DFT results

| Compound | Symmetry | Case | Method | Remark | Result |
|---|---|---|---|---|---|
| 4H-SiC | P63mc | Cu on Si's site, on the hexagonal site of Si, net spin 2 μB at charge +1 and 3 μB at charge 0 | DD-r2SCAN | the spin is unsure | mass-weighted displacement ΔQ between the charge states (+1/0) 0.55 amu^½ Å; largest displacement of an atom between the charge states (+1/0) 0.03 Å |
| beta-Si3N4 | P63/m | Ge on N's site, on the N site with 3 Si neighbours at a mean 1.74 Å, net spin 0 μB at charge +3 and 1 μB at charge +2, in a metastable form at charge +2 | HSE06 | it has rearranged away from the named sites; one charge is never the lowest (negative U) | mass-weighted displacement ΔQ between the charge states (+3/+2) 4.45 amu^½ Å; largest displacement of an atom between the charge states (+3/+2) 0.48 Å |
| polar orthorhombic HfO$_2$ | Pca2$_1$, orthorhombic | $\mathrm{V_{O}}$ defect, 4-coordinate O site, mean O–Hf bond length 2.18 Å, spin-only moments 0 μB (charge 0) and 1 μB (charge -1) | HSE06 | - | mass-weighted displacement ΔQ between the charge states (0/-1) 2.61 amu^½ Å; largest displacement of an atom between the charge states (0/-1) 0.15 Å |
| sinoite (Si$_2$N$_2$O) | - | $\mathrm{Sn_{Si}}$ defect, M$_{tot}$ = 0 μ_B at q = 0, M$_{tot}$ = 1 μ_B at q = -1 | HSE06 | one charge is never the lowest (negative U) | mass-weighted displacement ΔQ between the charge states (0/-1) 4.58 amu^½ Å; largest displacement of an atom between the charge states (0/-1) 0.60 Å |
| alpha-quartz SiO2 | P3221 | Hf on Si's site next to interstitial H, net spin 1 μB at charge 0 and 0 μB at charge -1, in a metastable form at charge 0 | DD-r2SCAN | one charge is never the lowest (negative U) | mass-weighted displacement ΔQ between the charge states (0/-1) 5.06 amu^½ Å; largest displacement of an atom between the charge states (0/-1) 0.97 Å |
| diamond cubic Si | Fd$\bar{3}$m, cubic | $\mathrm{Au_{i}}$ defect, total magnetic moment 1 μB for q = 0 and 0 μB for q = -1, metastable configuration at q = 0 | DD-r2SCAN | one charge is never the lowest (negative U) | mass-weighted displacement ΔQ between the charge states (0/-1) 24.22 amu^½ Å; largest displacement of an atom between the charge states (0/-1) 1.62 Å |
| InGaZnO4 | P2/m | Cr on Ga's site, with its cations ordered, net spin 1 μB at charge +2 and 2 μB at charge +1 | HISS | - | mass-weighted displacement ΔQ between the charge states (+2/+1) 2.33 amu^½ Å; largest displacement of an atom between the charge states (+2/+1) 0.16 Å |
| hexagonal GaN | - | Tc on Ga's site, net spin 1 μB at charge +1 and 0 μB at charge 0 | HSE06 | - | mass-weighted displacement ΔQ between the charge states (+1/0) 1.03 amu^½ Å; largest displacement of an atom between the charge states (+1/0) 0.07 Å |